DFT results

Sn substituting for Bi in Zr6PdBi2 in P31m (1 in 6) was studied in SevenNet-l3i5 (machine-learned potential), where its substitution energy E_sub equals -0.42 eV.

Within MACE-MPA-0+D3(BJ) (machine-learned potential), a substitutional Au impurity at the Ti site (AuTi) in tetragonal STO in I4/mcm, tetragonal (1 of 8 replaced) is found to have a substitution energy E_sub of 10.95 eV.

Within SOGGA, a substitutional Hf impurity at the Ti site (HfTi) in beta-AuTi₃ (1 of 24 replaced) (remark: doubtful: it includes the strain energy of another functional's geometry) is found to have a substitution energy E_sub of 0.22 eV.

A substitutional Pd impurity at the Sn site (Pd_Sn) in A15 SnV₃ in Pm-3n, cubic (1 of 8 replaced) was studied in PBEsol, where its substitution energy E_sub equals 0.10 eV.

A substitutional Se impurity at the P site (SeP) in tetragonal Ni₄Ca₂PAs₃ in P-4m2, tetragonal (1 of 4 replaced) was studied in PET-OMat-S (machine-learned potential), where its substitution energy E_sub equals 0.39 eV.

Within r2SCAN, a substitutional Sn impurity at the Bi site (SnBi) in cubic BiFr₃ in Fm-3m, cubic (1 of 8 replaced) is found to have a substitution energy E_sub of 1.69 eV.

Within r2SCAN+D3(BJ), a substitutional I impurity at the Se site (ISe) (site 4 of 4) in monoclinic Ga₅In₃Te₄Se₄ in Pm, monoclinic (1 of 8 replaced) (remark: doubtful) is found to have a substitution energy E_sub of 1.18 eV.

Within r2SCAN, V substituting for Mo in wolframite-type MgMoO4 in P2/c (1 in 4) is found to have a substitution energy E_sub of 1.27 eV.

Within r2SCAN, a substitutional Ru impurity at the Al site (RuAl) in cubic double perovskite strontium aluminum niobate (1 of 4 replaced) is found to have a substitution energy E_sub of 6.39 eV.

Within r2SCAN, a substitutional Sb impurity at the Sn site (SbSn) in cubic Sn₂Rh in Fm-3m, cubic (1 of 16 replaced) is found to have a substitution energy E_sub of 0.01 eV.

Within WC, a substitutional As impurity at the Ge site (AsGe) in tetragonal NiPdGe in P4/nmm, tetragonal (1 of 8 replaced) (remark: doubtful: it includes the strain energy of another functional's geometry) is found to have a substitution energy E_sub of 0.57 eV.

Within r2SCAN, a substitutional Cd impurity at the In site (CdIn) in rhombohedral Al₃InP₄ in R3m, rhombohedral (1 of 4 replaced) is found to have a substitution energy E_sub of 1.07 eV.

A substitutional Au impurity at the Pd site (AuPd) in tetragonal PdSrGe₃ in I4mm, tetragonal (1 of 5 replaced) was studied in TM (remark: doubtful: it includes the strain energy of another functional's geometry), where its substitution energy E_sub equals 0.80 eV.

Within PBEsol, a substitutional Cu impurity at the Al site (CuAl) in CaF2-type platinum dialuminide (1 of 16 replaced) (remark: doubtful) is found to have a substitution energy E_sub of 1.46 eV.

A substitutional Pb impurity at the Ti site (PbTi) in MAX-phase GaTi₂N (1 of 16 replaced) was studied in vdW-DF-cx (remark: doubtful: it includes the strain energy of another functional's geometry), where its substitution energy E_sub equals 5.27 eV.

Within PBEsol, a substitutional Pt impurity at the Ir site (PtIr) in trigonal Al₆Cu₂CoIr in P3m1, trigonal (1 of 4 replaced) is found to have a substitution energy E_sub of -0.36 eV.

A substitutional Ag impurity at the Cd site (AgCd) (site 4 of 6) in trigonal Cd₆STe₅ in P3m1, trigonal (1 of 18 replaced) was studied in PBEsol, where its substitution energy E_sub equals 1.17 eV.

A substitutional Mo impurity at the Zn site (MoZn) in zincite (zinc oxide) (1 of 18 replaced) was studied in PBEsol, where its substitution energy E_sub equals 3.04 eV.

Within r2SCAN+rVV10, a substitutional Cr impurity at the vanadium site (Cr_V) (next to 4 Ti and 4 V) in cubic IrV₂Ti in F-43m, cubic (1 of 16 replaced) is found to have a substitution energy E_sub of 0.26 eV.

Within r2SCAN, a substitutional Sc impurity at the Ti site (ScTi) in cubic InFe₄Ti in F-43m, cubic (1 of 4 replaced) (remark: doubtful) is found to have a substitution energy E_sub of 0.10 eV.

A substitutional S impurity at the Cl site (SCl) (site 2 of 4) in monoclinic Sc₅CCl₈ in C2/m, monoclinic (1 of 16 replaced) was studied in PET-OMAD-S (machine-learned potential), where its substitution energy E_sub equals 0.50 eV.

A substitutional Au impurity at the Cd site (AuCd) (site 3 of 4) in triclinic Zn₂Cd₄S₃Te₃ in P1, triclinic (1 of 8 replaced) was studied in PET-OMAD-S+D3(BJ) (machine-learned potential), where its substitution energy E_sub equals 1.70 eV.

A substitutional Cu impurity at the Be site (CuBe) in monoclinic Be₂Cl₃I in Cm, monoclinic (1 of 12 replaced) was studied in PET-OMat-S+D3(BJ) (machine-learned potential), where its substitution energy E_sub equals 2.53 eV.

Within r2SCAN, a substitutional Mn impurity at the vanadium site (Mn_V) (site 2 of 3) in orthorhombic V₅B₆ in Cmmm, orthorhombic (1 of 20 replaced) is found to have a substitution energy E_sub of 1.26 eV.

Sb substituting for Sn (12-fold site) in ZrTi6Sn4 in C2/m (1 in 12) was studied in r2SCAN+SOC (remark: doubtful: it includes the strain energy of another functional's geometry), where its substitution energy E_sub equals -0.46 eV.

Na substituting for Sc in scheelite ScVO4 (1 in 4) was studied in r2SCAN, where its substitution energy E_sub equals 8.95 eV.

A substitutional Sn impurity at the As site (SnAs) (5-fold site) in tetragonal PdIrLaAs₂ in P4/nmm, tetragonal (1 of 16 replaced) was studied in r2SCAN+rVV10+SOC (remark: doubtful: it includes the strain energy of another functional's geometry), where its substitution energy E_sub equals 0.53 eV.

A substitutional Pb impurity at the In site (Pb_In) in orthorhombic VInMgO₄ in Imma, orthorhombic (1 of 4 replaced) was studied in r2SCAN (remark: doubtful: the cell's symmetry or starting geometry may have kept it from a lower structure), where its substitution energy E_sub equals 2.60 eV.

Within r2SCAN+rVV10, a substitutional P impurity at the As site (PAs) in triclinic Co₂CuAs₂O₈ in P-1, triclinic (1 of 8 replaced) (remark: doubtful: it includes the strain energy of another functional's geometry) is found to have a substitution energy E_sub of -3.81 eV.

Within AM05, a substitutional Re impurity at the Ge site (ReGe) in tetragonal germanium disulfide in I-42d, tetragonal (1 of 10 replaced) (remark: doubtful: it includes the strain energy of another functional's geometry) is found to have a substitution energy E_sub of 1.71 eV.

As substituting for Pd in L12 TiPd3 in Pm-3m (1 in 24) was studied in r2SCAN+rVV10, where its substitution energy E_sub equals 1.95 eV.

A substitutional S impurity at the As site (SAs) (next to 3 Ga and 1 In) in monoclinic Ga₂InPAs₂ in Cm, monoclinic (1 of 12 replaced) was studied in HSE06 (remark: doubtful), where its substitution energy E_sub equals 0.71 eV.